Calculated properties

OsLa3(010) in No. 62, terminated by La over LaOs / r²SCAN / WF 2.60 eV
W4ZrO12(110) in No. 139, terminated by 4 O over ZrW2O2 / r²SCAN / WF 5.81 eV
Ti2CN(0001) in No. 166, terminated by half a layer of N over Ti / r²SCAN / WF 5.24 eV
Cu4Ti7S16 in R3m, (0001) surface, ending in Cu over 4 S, 3 Ti, 4 S, Cu and Ti / r²SCAN / WF 5.83 eV
Yb2Ge(001) in No. 62, terminated by Yb over Ge / r²SCAN / WF 2.81 eV
C49 TiSi2(010) in No. 63, terminated by Si over Ti / r²SCAN / WF 4.18 eV; vs experimental value: TiSi2 (Fddd): work function = 3.95 eV
Ca7In3O2 in Cmmm, (110) surface, ending in Ca over CaO, Ca and In / r²SCAN / WF 2.62 eV
BiTiZr(110) in No. 139, terminated by Ti over ZrBi / r²SCAN / WF 3.44 eV
Sc4Pd3Zn in P4/mmm, (001) surface, ending in Sc over Pd, Sc, Pd, Sc and Pd / r²SCAN / WF 3.69 eV
ErIrGe2 in Immm, (001) surface, ending in 2 Ge over 2 Ir / r²SCAN / WF 4.70 eV
La2Sb(001) in No. 139, terminated by La over Sb / r2SCAN+rVV10 / WF 2.40 eV
Zr2Sn in Pnma, (210) surface, ending in Sn over 2 Zr / r²SCAN / WF 4.09 eV
Y6PdZn5 in Immm, (100) surface, ending in Y6PdZn5 over Y6PdZn5 / r²SCAN / WF 3.54 eV
Al12Mo(211) in No. 204, terminated by half a layer of Al over Al / r²SCAN / WF 4.24 eV
Ba2SmCu3O7 in Pmmm, (001) surface, ending in Cu over 2 O / r²SCAN / WF 5.84 eV
Ca5Au3 in I4/mcm, (001) surface, ending in 2 Ca over CaAu2 / r²SCAN / WF 2.90 eV
BaSb3(110) in No. 12, terminated by Sb over Ba / r2SCAN+rVV10 / WF 3.60 eV
Al4Co5Si(001) in No. 123, terminated by Co over Si / r²SCAN / WF 4.38 eV
Al20V2Gd(110) in No. 227, terminated by 5 Al over 2 Al / r²SCAN / WF 4.09 eV
CuZr6O(010) in No. 2, terminated by Zr over Zr and Zr / r²SCAN / WF 3.58 eV
Ga2Ir2La(101) in No. 139, terminated by Ga over Ir / r²SCAN / WF 4.48 eV
GaPdHo(100) in No. 62, terminated by Ho over Ho / r²SCAN / WF 3.05 eV
AlCo6Fe5(011) in No. 71, terminated by half a layer of Fe over Co, Fe and Co / r²SCAN / WF 4.04 eV
Co7W(10-11) in No. 187, terminated by 2 Co over 2 Co and WCo / r²SCAN / WF 4.56 eV
Rh4MgCa2Ge3(101) in No. 115, terminated by 2 Ca over RhGe / r²SCAN / WF 2.45 eV
NbMo7 in P4/mmm, (101) surface, ending in 2 Mo over 2 Mo and 2 Mo / r²SCAN / WF 4.02 eV
Bi2Ba(001) in No. 11, terminated by Ba over Bi / r2SCAN+rVV10 / WF 2.27 eV
Sc2VIr5B2 in P4/mbm, (110) surface, ending in half a plane of V over ScIr2 / r²SCAN / WF 4.13 eV
Al4Ti2Zr(101) in No. 139, terminated by 2 Al over Ti / r²SCAN / WF 4.44 eV
AuNi3Si6(10-11) in No. 166, terminated by Ni over Si, Si, Ni and Si / r²SCAN / WF 4.53 eV
Al9Ni2Sr(11-20) in No. 191, terminated by 2 Al over 2 Al and SrNi2Al3 / r²SCAN / WF 4.73 eV
AlIr5Mg2B2(210) in No. 127, terminated by Mg over IrAl (out of Ir3Al) and Mg / r²SCAN / WF 4.38 eV